With r²SCAN+D3(BJ), we obtain for triclinic Cu4Zn2Sn2CSe7 [P1] (closely spaced dopants) a calculated gap between filled and empty levels of 0.000 eV. Calculations on Bi substituting for Ge in orthorhombic CuGeO3 [Pmma] (12.5% Bi) with HSE06+D3(BJ) (remark: not the ground state) yield a calculated gap between filled and empty levels of 1.383 eV, a net spin moment of the cell of 6.997 μB and a largest spin moment on one atom of 0.755 μB. Calculations on P substituting for As (site 3 of 3) in In4GaAs3Sb2 [R3m] (1 in 12) with HSE06 yield a calculated gap between filled and empty levels of 0.000 eV. With HSE06, we obtain for niobium on the tungsten site (next to 6 Te) in trigonal W2STe3 [P-3m1] (Nb doping level: 25%) (remark: doubtful: a hybrid seldom loses a moment, so this one has probably kept a false state from its start) a calculated gap between filled and empty levels of 0.000 eV, a net spin moment of the cell of 0.129 μB and a largest spin moment on one atom of 0.095 μB. With r2SCAN, we obtain for a neutral vacant antimony site (site 1 of 2) in triclinic Ga7P3As2Sb2 [P1] (simulation box of 28 atoms) a calculated gap between filled and empty levels of 0.000 eV. With rev-vdW-DF2, we obtain for gold on the indium site in trigonal InSiTe3 [P-31m] (1 out of 6) a calculated gap between filled and empty levels of 0.000 eV. With r2SCAN, we obtain for a neutral vacant aluminum site (next to 4 P) in tetragonal Al5NP4 [I-4] (simulation box of 30 atoms) a calculated gap between filled and empty levels of 0.599 eV. With BEEF-vdW, we obtain for tellurium on the arsenic site (site 2 of 2) in triclinic Ga2AsSb [P1] (1 out of 8) a calculated gap between filled and empty levels of 0.000 eV. With LDA, we obtain for neutral interstitial hydrogen in orthorhombic MgZnGa2Al2O8 [Imm2] (simulation box of 28 atoms) a calculated gap between filled and empty levels of 0.385 eV. Calculations on hexagonal GeSi5 [P-6m2] with GFN1-xTB (tight binding) yield a calculated gap between filled and empty levels of 0.183 eV. Calculations on a neutral Ge vacancy (site 8 of 15) in Ge15Si [P1] (32-atom cell) with GFN1-xTB (tight binding) yield a calculated gap between filled and empty levels of 0.000 eV. With GFN1-xTB (tight binding), we obtain for a neutral vacant silicon site (site 3 of 4) in tetragonal Ge5Si7 [P-4m2] (simulation box of 48 atoms) a calculated gap between filled and empty levels of 0.000 eV. With HSE06, we obtain for phosphorus on the sulfur site in tetragonal CdHgC4N4S4 [I-4] (P doping level: 12.5%) a calculated gap between filled and empty levels of 1.819 eV, a net spin moment of the cell of 1 μB and a largest spin moment on one atom of 0.230 μB. With TASK, we obtain for manganese on the silicon site (site 1 of 3) in hexagonal SiGe [P63mc] (1 out of 18) (remark: doubtful: the moment doesn't fit the electron count, so bands are partly filled on this k-mesh) a calculated gap between filled and empty levels of 0.000 eV. With PBEsol, we obtain for cadmium on the aluminum site in trigonal Ga5AlP2Sb4 [P3m1] (1 out of 4) (remark: doubtful: the moment doesn't fit the electron count, so bands are partly filled on this k-mesh) a calculated gap between filled and empty levels of 0.000 eV. Calculations on magnesium on the manganese site (site 2 of 2) in rhombohedral CaMn2SnO6 [R3] (1 out of 8) with r2SCAN yield a calculated gap between filled and empty levels of 0.442 eV. Calculations on a neutral vacant silver site (4-fold site) in tetragonal Ag5InF8 [I-4] (simulation box of 28 atoms) with HSE06 yield a calculated gap between filled and empty levels of 2.178 eV, a net spin moment of the cell of 1 μB and a largest spin moment on one atom of 0.620 μB. Calculations on Te substituting for Br (5-fold site) in CsBeBr3 [C2/m] (1 in 24) with DD-RSH-CAM yield a calculated gap between filled and empty levels of 3.411 eV, a net spin moment of the cell of 1 μB and a largest spin moment on one atom of 0.621 μB. Calculations on sulfur on the arsenic site (site 3 of 3) in orthorhombic In4Ga4As3Sb5 [Pmm2] (1 out of 6) with PBEsol yield a calculated gap between filled and empty levels of 0.000 eV. With LDA, we obtain for Sb substituting for In in chalcopyrite CuInSe2 [I-42d] (25% Sb) a calculated gap between filled and empty levels of 0.000 eV. With DD-RSH-CAM, we obtain for lanthanum on the strontium site in orthorhombic CsSrCO3F [Amm2] (1 out of 4) a calculated gap between filled and empty levels of 0.000 eV. Calculations on gallium on the cadmium site (site 1 of 5) in trigonal Cd5ZnS5Te [P3m1] (1 out of 20) with SCAN+rVV10 (remark: doubtful: the moment doesn't fit the electron count, so bands are partly filled on this k-mesh) yield a calculated gap between filled and empty levels of 0.000 eV. Calculations on a neutral antimony self-interstitial in tetragonal InB4PSb4 [I-4] (simulation box of 30 atoms) with r2SCAN yield a calculated gap between filled and empty levels of 0.000 eV. With HSE06, we obtain for a neutral Se vacancy in W2SSeTe2 [P3m1] (24-atom cell) a calculated gap between filled and empty levels of 0.144 eV.